{"compound": "TiCoGe", "space_group": "P-62m", "method": "MACE-MPA-0 (machine-learned potential)", "volume [Å³/atom]": 13.8}
{"compound": "trigonal ordered TiS0.5Se1.5", "space_group": "P3m1", "method": "GFN1-xTB (tight binding)", "remark": "doubtful: it relaxed to a cell whose proportions differ from the given one's by over 8%", "volume [Å³/atom]": 18.7}
{"compound": "monoclinic Ag9CuIn2Sn4", "space_group": "Cm", "system": "under uniaxial strain of +3% in the [100] direction", "method": "DFT-LDA", "density of states within about 0.4 eV of the Fermi level [states/eV per atom]": 0.287}
{"compound": "monoclinic CoPtSi2", "space_group": "P21", "method": "GGA-PBE", "mean distance from the Pt site to its 13 nearest neighbours [Å]": 2.717}